Simulation summary

| Crystal | Space group | Case | Functional | Remark | Result | measured |
|---|---|---|---|---|---|---|
| Sc14HfTi | Amm2 | neutral Hf interstitial, 32-atom cell, from the pure elements | WC | doubtful: it includes the strain energy of another functional's geometry | defect formation energy 1.38 eV | - |
| TiCoCu | P4/nmm | Zn incorporated on the Cu sublattice, 1 in every 8 substituted | GGA-PBEsol | doubtful: the run may have ended in a false, metastable or unconverged electronic or spin state | spin polarisation near the Fermi level -18.41 %; net spin moment of the cell 2.166 μB | - |
| Cs$_4$AuHCl$_2$ | P2/m | S incorporated on the Cl sublattice (site 1 of 2), 1 in every 8 substituted | r²SCAN | - | net spin moment of the cell 1 μB; largest spin moment on one atom 0.805 μB | - |
| NbTi2Si2C5 | P3m1 | Ge substituting for Si (site 1 of 2), 1 in 8 | WC | doubtful: it includes the strain energy of another functional's geometry | substitution energy 1.29 eV | - |
| RhAu2Zn3 | P4/mmm | - | GGA-PBEsol | - | elastic constant C33 173.3 GPa; elastic constant C44 63.16 GPa; Poisson's ratio (Hill average) 0.375; longitudinal speed of sound in a polycrystal 4.022 km/s; transverse speed of sound in a polycrystal 1.797 km/s; elastic Debye temperature 247.1 K | - |
| Na$_{16}$Ba$_6$N | Im$\bar{3}$m | neutral native Ba interstitial, 46-atom cell, μ$_i$ = μ$_i$(pure element) | r²SCAN-L | doubtful: it includes the strain energy of another functional's geometry | defect formation energy 0.78 eV | - |
| MnTa$_2$S$_4$Se$_2$ | P3m1 | - | rVV10 | not the ground state | density of states within about 0.4 eV of the Fermi level 0.635 states/eV per atom; spin polarisation near the Fermi level -7.51 %; largest spin moment on one atom 2.581 μB | - |
| InAl2NP2 | I-4m2 | neutral Al-on-P antisite, 30-atom cell, from the pure elements | LDA | doubtful: it includes the strain energy of another functional's geometry | defect formation energy 3.11 eV | - |
| HfRh2Co | P4/mmm | neutral Co-on-Hf antisite, 32-atom cell, from the pure elements | r²SCAN+rVV10 | doubtful: it includes the strain energy of another functional's geometry | defect formation energy 3.23 eV | - |
| Sc$_2$IrNi$_3$ | R$\bar{3}$m | - | GGA-PBEsol | - | density of states within about 0.4 eV of the Fermi level 0.890 states/eV per atom; shear modulus (Hill average) 73.54 GPa; Young's modulus (Hill average) 194.2 GPa; elastic constant C11 280.1 GPa; elastic constant C12 133.3 GPa; elastic constant C13 122.0 GPa | - |
| BaMg2S3 | Immm | (010) surface, 10.3 Å film | HSEsol | - | computed smallest direct gap 3.008 eV | - |
| Y5Te | P4/mmm | Br substituting for Te, 1 in 4 | OFR2 | - | substitution energy 0.66 eV | - |
| LaPtPdAl$_2$(100) surface | P4/nmm | t$_{film}$ = 8.7 Å | HSE06 | - | work function 3.80 eV | - |
| lithium niobate-type MgTiO$_3$ | - | Mn incorporated on the Ti sublattice, 1 in every 8 substituted | HSE06 | - | computed widest gap near the Fermi level 3.821 eV; computed gap between filled and empty levels 3.821 eV; net spin moment of the cell 3 μB; largest spin moment on one atom 2.721 μB | undoped MgTiO3 (R-3): band gap 3.7 eV (298 K) |
| La$_5$Zn$_2$Sn | I4/mcm | neutral native La interstitial, 32-atom cell, μ$_i$ = μ$_i$(pure element) | PET-OMat-S (machine-learned potential) | - | defect formation energy 1.26 eV | - |
| LaY2Fe8Ni | R3m | - | GGA-PBEsol | - | energy of formation -0.03 eV per atom | - |
| Rh$_3$Pt$_4$Pd | C2/m | - | r²SCAN | - | density of states within about 0.4 eV of the Fermi level 1.549 states/eV per atom | - |
| GeSi$_3$C$_3$Sn | C2 | B incorporated on the C sublattice (site 4 of 4), 1 in every 12 substituted | GGA-PBEsol | - | substitution energy 0.16 eV | - |
| PdAgF$_4$(001) surface | P2$_1$/c | t$_{film}$ = 8.4 Å | WC | doubtful | work function 6.72 eV | - |
| CaZrP$_2$ | R$\bar{3}$m | Ti incorporated on the Zr sublattice, 1 in every 7 substituted | rev-vdW-DF2 | - | density of states within about 0.4 eV of the Fermi level 0.186 states/eV per atom | - |
| NaPSe$_3$ | P$\bar{1}$ | - | DD-PBE0 | - | computed widest gap near the Fermi level 1.781 eV; computed gap between filled and empty levels 1.781 eV | - |
| Ir$_3$Rh | - | (111) surface slab, approx. thickness 9 Å, Co instead of the outermost Rh | r²SCAN | doubtful | work function 5.43 eV | - |
| Ti4GaC2S | P-6m2 | neutral S-on-C antisite, 32-atom cell, from the pure elements | r²SCAN | - | defect formation energy 0.23 eV | - |
| ZnInAsSe | R3m | Ga incorporated on the Zn sublattice, 1 in every 7 substituted | SevenNet-0 (machine-learned potential) | - | substitution energy 0.38 eV | - |